DFT results

Task: estimate the DFT-PBEsol result for a (010)-oriented surface of AlCaPt in Pbcm (3.8 Å film).
Answer: mean density of states in a window of roughly ±0.2 eV centred on E_F 0.608 states/eV per atom

Task: estimate the TM result for HfZrAg in I4mm.
Answer: mean density of states in a window of roughly ±0.2 eV centred on E_F 0.481 states/eV per atom and average v_F 4.277 10⁵ m/s